Calculated properties

When the (110) surface of cubic Ni1 Si1 V1 (F4̄3m, #216) (9.6 Å film) is calculated with DFT-PBE, the net magnetic moment μ is 0.00 μB/atom.